Task: estimate the r2SCAN result for Mn2NiCuAs2 (P-4m2, tetragonal).
Answer: magnetization M 1.5 μB/atom

Task: estimate the r2SCAN+rVV10 result for NaAgBi (P-6m2).
Answer: magnetization M 0.0 μB/atom

Task: estimate the r2SCAN result for KLuP2S6 (P-1).
Answer: magnetization M 0.0 μB/atom

Task: estimate the r2SCAN+rVV10 result for Rb2As3 (Fmmm, orthorhombic).
Answer: magnetization M 0.0 μB/atom

Task: estimate the r2SCAN result for K2NbCl6 (P21/c) (remark: the magnetic order is undecided).
Answer: magnetization M 0.1 μB/atom

Q: What does r2SCAN give for KCrAs2Se7 (C2, monoclinic)?
A: The magnetization M is 0.0 μB/atom.

Q: What does HSE06 give for CsCuZrSe3 (Cmcm, orthorhombic)?
A: The magnetization M is 0.0 μB/atom.

Task: estimate the r2SCAN result for Fe2IrSi (P-43m, cubic).
Answer: magnetization M 1.3 μB/atom

Task: estimate the PBE result for Ce2Fe9Al8 (R-3m, rhombohedral).
Answer: magnetization M 0.8 μB/atom

Q: What does r2SCAN+rVV10 give for TlAlAs2O6 (R3)?
A: The magnetization M is 0.0 μB/atom.

Q: What does PBEsol give for defect chalcopyrite CdAl2Te4 (I-4, tetragonal)?
A: The magnetization M is 0.0 μB/atom.

Task: estimate the r2SCAN+rVV10 result for CsOH (P4mm).
Answer: magnetization M 0.0 μB/atom